formula; symmetry; system; method; remark; result
ordered In0.6Ga0.4P0.8As0.2; I-4m2; -; HSE06; doubtful: it includes the strain energy of another functional's geometry; energy of formation -0.37 eV/atom
NaBiTi2O6; P4mm; -; MACE-MPA-0 (machine-learned potential); -; volume 13.6 Å³/atom
HgPbZn8Se6Te4; C2; -; PBEsol; -; volume 26.4 Å³/atom
ZrMo2SiC4; P3m1; -; PET-OMAD-S (machine-learned potential); -; "elastic constant C44 72.96 GPa; Poisson's ratio (Hill average) 0.323; longitudinal speed of sound in a polycrystal 7.138 km/s; transverse speed of sound in a polycrystal 3.648 km/s; elastic Debye temperature 521.1 K"
HfSn2S6; -; nanosheet; r2SCAN+rVV10; -; ionization energy 6.99 eV
Hf2NbAl; Cmcm; -3% uniaxial strain along [001], other dimensions held; r2SCAN; -; "density of states within about 0.2 eV of the Fermi level 0.749 states/eV per atom; energy relative to the unstrained cell 12.31 meV/atom; uniaxial stress, positive in tension -6.887 GPa"
Hg3S2Te; Cc; P1 order; PBEsol; doubtful: it relaxed to a cell whose proportions differ from the given one's by over 8%; energy relative to the Imm2 order -2.165 meV/atom
YTiAu6; P1; P1 order with 50% unlike pairs; PET-OMat-S (machine-learned potential); -; volume 18.7 Å³/atom